DFT results

Ni5Ga2Al (I4/mmm) by r2SCAN meta-GGA → 3p-projected electron count per Al site in the occupied bands 2.4, occupied Al 3p band centre relative to E_F -4.17 eV